1. ordered In0.5Al0.5N (P3m1, trigonal): DFT-r2SCAN static dielectric constant 10.1
2. zinc-blende ZnS, +1.6% biaxial strain in the (001) plane: DFT-PBEsol static dielectric constant 9.2; vs measured: unstrained ZnS (sphalerite, F-43m): static permittivity 8.3 (mineral)
3. GaAl3P2As2 (Pm, monoclinic), +2.4% uniaxial strain along [001]: DFT-PBEsol (remark: doubtful) static dielectric constant 11.9
4. La2NiZnO6 (R-3), +3% uniaxial strain along [0001], other dimensions held: DFT-PBEsol (remark: doubtful) static dielectric constant 36.1